According to PBE, NdRuO3 (Pm-3m) has a density of states within about 0.2 eV of the Fermi level of 1.817 states/eV per atom, a spin polarisation near the Fermi level of 46.51 % and a largest spin moment on one atom of 3.178 μB.

According to PBE, AuLiZn2 (Fm-3m) (constrained to the AuScZn2 lattice) has a density of states within about 0.2 eV of the Fermi level of 0.277 states/eV per atom, a mean Fermi velocity of 11.89 10⁵ m/s, a shear modulus (Hill average) of 17.92 GPa, a Young's modulus (Hill average) of 47.93 GPa, an elastic constant C11 of 53.55 GPa and an elastic constant C12 of 46.88 GPa.

At the r²SCAN level, ordered Ta0.5Nb0.5N (Pmm2) shows a density of states within about 0.2 eV of the Fermi level of 0.040 states/eV per atom.

According to r²SCAN, WGeSi (Cmmm) ((001) plane strained biaxially by +2.4%) has a density of states within about 0.2 eV of the Fermi level of 0.185 states/eV per atom.

According to PBEsol, VNbP2 (P3m1) (under 6 GPa) has a density of states within about 0.2 eV of the Fermi level of 0.656 states/eV per atom.

According to MS2, MnP-type NiSi (Pnma) (under 2 GPa) has a density of states within about 0.2 eV of the Fermi level of 0.263 states/eV per atom.

At the LDA+SOC level, WSnTe4 (P3m1) shows a density of states within about 0.2 eV of the Fermi level of 0.745 states/eV per atom.

At the LDA level, NbMo2CN2 (P3m1) (+4.5% [0001]/[11-20] shear strain) shows a density of states within about 0.2 eV of the Fermi level of 0.318 states/eV per atom.

According to r²SCAN, TaC (P-62m) has a density of states within about 0.2 eV of the Fermi level of 0.551 states/eV per atom, a shear modulus (Hill average) of 68.44 GPa, a Young's modulus (Hill average) of 189.5 GPa, an elastic constant C11 of 303.4 GPa, an elastic constant C12 of 260.7 GPa and an elastic constant C13 of 199.5 GPa. When TaC (B1, Fm-3m) is measured, the shear modulus is 220 GPa (300 K). When TaC (Fm-3m) is measured, the Young's modulus is 560 GPa.

According to PBEsol, half-Heusler MgCuSb (F-43m) (+1.5% biaxial strain in the (001) plane, other dimensions held) has a density of states within about 0.2 eV of the Fermi level of 0.152 states/eV per atom, a mean Fermi velocity of 6.586 10⁵ m/s, an energy relative to the unstrained cell of 4.394 meV/atom and a mean in-plane stress, positive in tension of 2.398 GPa.

According to PBEsol, AgCuAl (C2/m) ((001) plane strained biaxially by -1.5%) has a density of states within about 0.2 eV of the Fermi level of 0.250 states/eV per atom and a mean in-plane stress, positive in tension of -1.618 GPa.

According to PBEsol+SOC, Ca2LaCP (P4mm) (at 2 GPa) has a density of states within about 0.2 eV of the Fermi level of 0.107 states/eV per atom.

At the revPBE+SOC level, ordered CdSnS1.5Te0.5 (Pmmm) (under 4 GPa) shows a density of states within about 0.2 eV of the Fermi level of 0.199 states/eV per atom.

At the r²SCAN level, MgCu4Sn (F-43m) (+1.5% uniaxial strain along [110]) (remark: doubtful) shows a density of states within about 0.2 eV of the Fermi level of 0.142 states/eV per atom.

According to revTPSS, TiMoN2 (P4/mmm) has a density of states within about 0.2 eV of the Fermi level of 0.580 states/eV per atom and a mean Fermi velocity of 5.272 10⁵ m/s.

According to LDA, Sn (Imma) has a density of states within about 0.2 eV of the Fermi level of 0.451 states/eV per atom and a mean Fermi velocity of 12.90 10⁵ m/s.

At the WC level, an ultrathin sheet of ordered ZrSnS0.5Se3.5 (uniaxial ΔL/L0 = +2.4% along the in-plane direction orthogonal to a shortest lattice vector) shows a density of states within about 0.2 eV of the Fermi level of 0.183 states/eV per atom.

According to PBE, a sheet of Hf2TiSe6 (-2% uniaxial strain in its plane, at right angles to a shortest lattice vector) (remark: doubtful) has a density of states within about 0.2 eV of the Fermi level of 0.143 states/eV per atom.

At the LDA level, rock-salt ZrN (Fm-3m) shows a density of states within about 0.2 eV of the Fermi level of 0.330 states/eV per atom and a mean Fermi velocity of 10.28 10⁵ m/s.

At the PW91 level, MoGaAs (I4mm) (+1.6% biaxial strain in (110), no Poisson relaxation) shows a density of states within about 0.2 eV of the Fermi level of 0.235 states/eV per atom and a mean Fermi velocity of 3.525 10⁵ m/s.

At the r2SCAN+D3(BJ) level, ordered GaP0.5Sb0.5 (R3m) shows a density of states within about 0.2 eV of the Fermi level of 0.020 states/eV per atom.

According to RPBE+D3, Ga (Cmce) ((001) plane strained biaxially by -3.6%) has a density of states within about 0.2 eV of the Fermi level of 0.233 states/eV per atom, an energy relative to the unstrained cell of 19.97 meV/atom and a mean in-plane stress, positive in tension of -4.376 GPa.

According to LAK, Ni3Sn2Sb2 (Cm) has a density of states within about 0.2 eV of the Fermi level of 0.383 states/eV per atom.

At the PBEsol level, Ni2Pt (Immm) shows a density of states within about 0.2 eV of the Fermi level of 1.497 states/eV per atom, a mean Fermi velocity of 2.662 10⁵ m/s, a spin polarisation near the Fermi level of -68.20 %, a largest spin moment on one atom of 0.677 μB, a Drude plasma energy (mean over directions) of 6.287 eV and a resistivity times mean free path, ρλ (mean over directions) of 5.155 10⁻¹⁶ Ω m².